Computed values

o-HfO2 (space group Pca21, No. 29), C–Mg complex (C_O–Mg_Hf), minimum-energy configuration at every charge state
functional: HSE06
remark: not checked against measurements
lowest principal value of the elastic dipole (positive if it expands the crystal) (charge +2, Fermi level at the valence band top): -0.9 eV
middle principal value of the elastic dipole (positive if it expands the crystal) (charge +2, Fermi level at the valence band top): 6.9 eV
highest principal value of the elastic dipole (positive if it expands the crystal) (charge +2, Fermi level at the valence band top): 12.3 eV

4H-SiC (space group P63mc, No. 186), Fe interstitial, in the energetically most favorable arrangement on its migration route
functional: PBEsol
remark: a rival form or path lies close; the supercell may bias an open shell's anisotropy; not checked against measurements
lowest principal value of the elastic dipole (positive if it expands the crystal) (charge +2, Fermi level at the valence band top): -2.5 eV
middle principal value of the elastic dipole (positive if it expands the crystal) (charge +2, Fermi level at the valence band top): 11.6 eV
highest principal value of the elastic dipole (positive if it expands the crystal) (charge +2, Fermi level at the valence band top): 11.6 eV